First-principles data

## rhombohedral SnCs2Br3I3 in R3m, +1% biaxial strain in the (11-20) plane
r²SCAN results
calculated E_g: 0.94 eV
observed: unstrained SnCs2Br3I3 (cubic, Fm-3m): band gap = 1.43 eV

## Cs5ClBr4 in I4/m, +4.5% shear strain between [100] and [001]
GGA-PBEsol results
calculated E_g: 4.37 eV

## C15 Laves phase Pd2Ba, +2.4% biaxial strain in the (001) plane
GGA-PBEsol results
calculated E_g: 0.00 eV

## half-Heusler NiHfSi, at 4 GPa
HSE results
calculated E_g: 0.90 eV

## sinoite (Si2N2O), -2.4% biaxial strain in the (001) plane
HSE results
calculated E_g: 6.93 eV

## tetragonal Y2SiWO8 in I-4, +1.5% uniaxial strain along [001], other dimensions held
HSE06@PBE results
calculated E_g: 4.70 eV

## orthorhombic LaBa3Si8 in Cmmm
GGA-PBEsol results
calculated E_g: 0.00 eV

## Ba2TiSnO6 in P4mm
HSEsol results
calculated E_g: 3.66 eV

## AlSb in F-43m
mBJ results
calculated E_g: 1.75 eV
observed: band gap = 1.58 eV (zincblende, 300 K)

## monoclinic SiCO4 in C2
HSE06@PBE results
calculated E_g: 8.23 eV

## trigonal Sc2O3 in P-3m1
GGA-PBE results
calculated E_g: 3.45 eV
observed: Sc2O3 (cubic, Ia-3): band gap = 6.0 eV

## orthorhombic Pd2CoMn in Pmmm, +0.5% uniaxial strain along [001]
AM05 results
calculated E_g: 0.00 eV